DFT results

Task: estimate the PBEsol result for TiSiCO6 (space group P2, monoclinic) (remark: doubtful: the cell and its end members may not have kept one structure).
Answer: enthalpy of mixing ΔH_mix from the C222 end members TiSi2O6 and TiC2O6 -1.697 meV/atom